DFT results

When Si₂O₃(SO₄) in C222₁ is calculated with HSE06, the magnetic moment per atom is 0.0 μ_B/atom.
When Ag₂MgSe₂ in P4̄2m is calculated with r²SCAN, the atomic volume is 23 Å3/atom.
When CaO6 in Fddd is calculated with r²SCAN, the maximum local moment m_max is 0.31 μB, the saturation magnetization is 0.00 T and the energetic preference for ferromagnetism over the lowest-lying alternative ordering is -1.5 meV per magnetic atom.
When Na₃Co₃Ge₂O₁₀ in C2/m is calculated with r²SCAN, the magnetic moment per atom is 0.0 μ_B/atom.